At the r²SCAN ΔSCF on r²SCAN+rVV10 geometries level, a surface Ni atom (bonded to 6 Al and 4 Ni, and to Cl and Ga of the adsorbate; 0.1 Å below the adsorbate-free surface's top heavy atom) beside reacted GaCl3 (split into Cl2Ga (on Al and Ni) and Cl (on Al and Ni)) on bare NiAl (110) substrate (adsorbate coverage of 1.08 per nm²) (remark: its lab check passed, but had no case like this; other products may be lower) shows a core-level Ni 2p3/2 binding energy (from the Fermi level, calibrated to one measured line) of 852.54 eV, a core-level Ni 2p3/2 binding-energy shift (relative to the substrate's own line) of -0.33 eV, an initial-state part of the Ni 2p3/2 shift (relative to the substrate's own line) of -0.38 eV and a final-state (screening) part of the Ni 2p3/2 shift (relative to the substrate's own line) of 0.05 eV.
At the r²SCAN ΔSCF on r²SCAN+rVV10 geometries level, a surface Ni atom (bonded to H and 5 Si, and to Ge of the adsorbate; 0.2 Å above the adsorbate-free surface's top heavy atom) beside intact adsorbed GeH4 on bare Pnma-NiSi(010) (shortest cell edge along b) (adsorbate coverage of 0.89 per nm²) (remark: its lab check passed, but had no case like this; the thin slab distorts; the surface is metastable, as it has a lower form; partly dissociated, with a bond stretched by over 18%; its calibration, in a metal, may not carry over; at best metastable, as a reacted form is lower) shows a core-level Ni 2p3/2 binding energy (from the Fermi level, calibrated to one measured line) of 853.26 eV.